Task: estimate the optPBE-vdW result for Co2 Ge1 Si1 Y2 [Imma].
Answer: N(E) within ~0.4 eV of EF 0.933 states/eV per atom and energy of mixing ΔE_mix (reference states: YCoSi and YCoGe, both in space group P4/nmm) 1.180 meV/atom

Q: What does WC give for Ag1 F6 K2 Na1 [Fm-3m] (remark: doubtful: it includes the strain energy of another functional's geometry)?
A: The ΔEf is -2.07 eV atom⁻¹.